Simulation summary

When Sb impurity in rhodium aluminide in Pm-3m, cubic (chemical-potential range limited by precipitation of the pure elements or by vacancies forming spontaneously, without other compounds as competing phases) is calculated with PBEsol on r²SCAN geometries (remark: the same calculation in r2SCAN missed its lab check; may not be converged with the cell's size; this route is in doubt), the equilibrium activation energy for diffusion by the Rh vacancy mechanism, relative to its most stable site (Rh-rich limit) is 9.28 eV and the equilibrium E_a for Rh-vacancy-assisted diffusion from the ground-state site, Al-rich is 3.47 eV.